Calculated properties

trigonal CoAgSn2 (space group P-3m1) was studied in r2SCAN meta-GGA (remark: doubtful: it includes the strain energy of another functional's geometry), where its ΔEf equals 0.11 eV per atom.

tetragonal MnFeNi6 (space group P4/mmm) (-3.6% biaxial strain in the (001) plane, other dimensions held) was studied in MEAM (force field), where its total energy per atom referenced to zero strain equals 40.68 meV atom⁻¹ and its average in-plane normal stress (+ tensile, − compressive) equals -17.61 GPa.